DFT results

[revPBE] zincochromite (zinc chromite): μ_spin(Cr) = 2.38 Bohr magnetons
[HSE06] cubic tricobalt tetroxide: ΔH_f = -1.5 eV atom⁻¹; vs observed: formation enthalpy -210 kcal/mol (spinel, 298 K)